Calculated properties

When monoclinic YAl3Hf2N4 [Cm, no. 8] is calculated with PET-OMAD-S (machine-learned potential) (remark: doubtful: it includes the strain energy of another functional's geometry), the energy of mixing ΔE_mix (reference states: Al2HfN2 and Y2HfN2, both in space group R-3m) is 54.65 meV atom⁻¹.